tetragonal Mo4AgB4Sb (I-42m) by PBEsol → volume 12.7 Å^3/atom
orthorhombic ZrCoAs (Pnma) by r²SCAN → calculated density 8.27 g/cm3, energy relative to the most stable decomposition products 35 meV atom⁻¹, cohesive energy of the solid 5.28 eV atom⁻¹, D(E_F) 0.19 per eV per atom